First-principles data

At the EAM (force field) level, Cu₂Pt₃Ag₄ in #44 shows a transverse elastic wave velocity in the polycrystal of 1.927 km s⁻¹ and a Debye temperature ΘD from the average sound velocity of 262.7 K.